Simulation summary

- thermal atomic layer deposition of NbSi₂ from NbF₅ followed by SiH₃N(CH₃)₂ on the Si-terminated NbSi₂(101̄2) surface, doses: 10 Pa for 2 s then 100 Pa for 10 s, with 5 s purges: a mean-field microkinetic model on r2SCAN+rVV10//rev-vdW-DF2 (worse than guessing on published processes) (remark: this model missed its lab check; some by-products' volatility is assumed; saturation is unsure, as dense layers rebuild the surface; no growth of NbSi2, with solid Si3N4 favoured; that may be false, as this functional puts deposition too far uphill; not yet steady) net GPC (Nb, 100 °C) 0.00 atoms/nm², net GPC (Si, 100 °C) 0.00 atoms/nm²